crystal  symmetry  system  functional  remark  result
HfTiOS  P6₃mc, no. 186  -  HSE06  -  mean density of states in a window of roughly ±0.2 eV centred on EF 0.314 states/eV per atom
RbMg₄PAs₂  P4/mmm, no. 123  -  optPBE-vdW  -  Debye temperature from elastic constants 275.1 K
HfTaSi  Fmmm, no. 69  -  PBEsol  -  Poisson's ratio from the Hill-averaged bulk and shear moduli 0.228; vL (polycrystal) 5.229 km/s; aggregate shear-wave velocity VS 3.104 km/s; Debye temperature from elastic constants 399.6 K
PbSe₂  I4/mcm, no. 140  pressure: 1 GPa  PBEsol  -  calculated bandgap 0.00 eV
HfFeIrIn  F-43m  -1.2% biaxial strain in the (110) plane  HSE06  doubtful  calculated minimum vertical band gap 0.707 eV
MgZr₂Ti  P4/mmm, no. 123  -  PBEsol  without LO-TO splitting  highest-frequency Γ mode without LO–TO splitting 252 1/cm
Y₄Fe₄B₃C  I4mm, no. 107  -  LDA  doubtful: it includes the strain energy of another functional's geometry  formation enthalpy -0.34 eV/atom
SrCaZnS3  C2/c  -  M08-HX  -  calculated bandgap 5.60 eV